| Crystal | System | Theory | Result |
|---|---|---|---|
| gaseous SnMe2(tBu) | name: (tert-butyl)dimethyltin | ωB97M-V//ωB97X-D3(BJ) | weight of Sn-centered 5p orbitals in the vertical-ionization hole orbital 61 %; weight of C-centered 2p orbitals in the vertical-ionization hole orbital 16 %; weight of Sn-centered 5s orbitals in the vertical-ionization hole orbital 12 %; weight of H-centered 1s orbitals in the vertical-ionization hole orbital 7 %; root-mean-square radius of the orbital emptied on vertical ionisation 2.0 angstrom |
| gaseous Sn(tBu) | name: (tert-butyl)tin | ωB97M-V//ωB97X-D3(BJ) | weight of Sn-centered 5p orbitals in the vertical-ionization hole orbital 96 %; root-mean-square radius of the orbital emptied on vertical ionisation 1.9 angstrom |
| gaseous SnH2(NH3) | name: amminedihydridotin | ωB97M-V//ωB97X-D3(BJ) | weight of Sn-centered 5p orbitals in the vertical-ionization hole orbital 56 %; weight of Sn-centered 5s orbitals in the vertical-ionization hole orbital 23 %; weight of H-centered 1s orbitals in the vertical-ionization hole orbital 18 %; root-mean-square radius of the orbital emptied on vertical ionisation 1.8 angstrom |
| gaseous SnMeCl | name: chloro(methyl)tin | ωB97M-V//ωB97X-D3(BJ) | weight of Sn-centered 5p orbitals in the vertical-ionization hole orbital 32 %; weight of C-centered 2p orbitals in the vertical-ionization hole orbital 26 %; weight of Sn-centered 5s orbitals in the vertical-ionization hole orbital 21 %; weight of Cl-centered 3p orbitals in the vertical-ionization hole orbital 13 %; root-mean-square radius of the orbital emptied on vertical ionisation 2.0 angstrom |
| gaseous SnMe(OMe) | name: methoxo(methyl)tin | ωB97M-V//ωB97X-D3(BJ) | weight of Sn-centered 5p orbitals in the vertical-ionization hole orbital 33 %; weight of C-centered 2p orbitals in the vertical-ionization hole orbital 23 %; weight of Sn-centered 5s orbitals in the vertical-ionization hole orbital 21 %; weight of O-centered 2p orbitals in the vertical-ionization hole orbital 13 %; root-mean-square radius of the orbital emptied on vertical ionisation 1.9 angstrom |
| gaseous SnH2(iPr) | name: dihydrido(isopropyl)tin | ωB97M-V//ωB97X-D3(BJ) | weight of Sn-centered 5p orbitals in the vertical-ionization hole orbital 69 %; weight of Sn-centered 5s orbitals in the vertical-ionization hole orbital 10 %; weight of C-centered 2p orbitals in the vertical-ionization hole orbital 9 %; weight of H-centered 1s orbitals in the vertical-ionization hole orbital 9 %; root-mean-square radius of the orbital emptied on vertical ionisation 1.9 angstrom |